Task: estimate the r²SCAN result for a Zn atom (bonded to 4 O; to 5 O without the defect; 2.53 Å from the defect) at an O vacancy (charge 0; the missing O was bonded to 1 In, 1 Ga and 1 Zn; nearest metals Ga at 1.6 Å, In at 2.4 Å, Zn at 2.5 Å, Zn at 2.8 Å and In at 3.0 Å) in amorphous InGaZnO4 cooled from the melt at 270 K/ps (remark: such values missed their lab check; a learned potential made the glass; it may ionize in a larger cell).
Answer: nuclear quadrupole coupling constant C_Q of ⁶⁷Zn 41.7 MHz and η_Q 0.25